rev-vdW-DF2 predicts that the reaction CH3OH* → CH2OH* + H* on Rh(111) precovered with 2.5 Me-amd per nm² (1.57 nm² cell, Me-amd: N,N'-dimethylacetamidinate) (remark: this method missed its lab check on clean surfaces' barriers; it binds differently on the clean surface; the clean surface's cell may differ in width) has a difference in gas-referenced transition-state energy between the covered and clean surfaces (covered − clean) of 0.06 eV.
rev-vdW-DF2 predicts that the reaction CH3CH2OH* → CH2CH2OH* + H* on Ir(111) precovered with 1.9 (EtCp) per nm² (1.61 nm² cell) (remark: this method missed its lab check on clean surfaces' barriers; it binds differently on the clean surface; the clean surface's cell may differ in width) has a difference in gas-referenced transition-state energy between the covered and clean surfaces (covered − clean) of 0.35 eV.
optB88-vdW//rev-vdW-DF2 predicts that the reaction Ru(PhEt)(chd)* → Ru(chd)* + PhEt* on Ru(10-15) precovered with 5.9 O per nm² (1.69 nm² cell, PhEt: ethylbenzene, chd: 1,3-cyclohexadiene) (remark: the same calculation in rev-vdW-DF2 missed its lab check on clean surfaces' barriers; the layer rearranges into a higher form than its reference, and a lower one may exist; the search may have missed a lower arrangement of the layer; the clean surface's value is doubtful; the top lies below the separated reactants or products) has a difference in gas-referenced transition-state energy between the covered and clean surfaces (covered − clean) of 1.87 eV.
optB88-vdW//rev-vdW-DF2 gives the reaction Mo(CH2CHCH2)Cp(CO)2* → Mo(cyclo[CCHCHCHCH])(CH2CHCH2)(CO)2* + H* on Mo(110) precovered with 11.4 O per nm² (in-plane cell area 1.75 nm²) (remark: the same calculation in rev-vdW-DF2 missed its lab check on clean surfaces' barriers; the layer has a lower arrangement that the search missed; the layer rearranges into a higher form than its reference, and a lower one may exist; it binds differently on the clean surface) a difference in gas-referenced transition-state energy between the covered and clean surfaces (covered − clean) of 4.28 eV.